Computed values

Ga2GeSe (space group I-42d) was studied in AMSET without the carriers' screening of phonons (r2SCAN's bands fitted to HSE06's, with spin-orbit coupling), where its n-type Seebeck coefficient S (10¹⁹ cm⁻³, 600 K, AMSET) equals -124 μV K⁻¹, its intrinsic electron–polar-phonon scattering rate at 600 K equals 18.7 per ps, its polar optical phonon (POP) fraction of intrinsic electron scattering at 600 K equals 90 % and its electrical conductivity at an electron concentration of 10¹⁹ cm⁻³ and 600 K (AMSET) equals 761 S/cm.
Sr2La2O5 (space group C2/c) (temperature: 600, bands: hse06, carriers: electrons, doping: 19) was studied in AMSET without the carriers' screening of phonons (r2SCAN's bands fitted to HSE06's, with spin-orbit coupling), where its n-type Seebeck coefficient S (10¹⁹ cm⁻³, 600 K, AMSET) equals -318 μV K⁻¹, its (S²σ)_max (n-type, T = 600 K, AMSET) equals 1.5 μW/(cm K²), its n-type PF_max at 600 K (AMSET, best axis) equals 2.6 μW/(cm K²), its n-type power factor anisotropy at 600 K (AMSET, best-axis peak over worst-axis value at the same doping) equals 9.1 and its peak dimensionless figure of merit for electron carriers at 600 K with an assumed phonon thermal conductivity κph equals 0.08.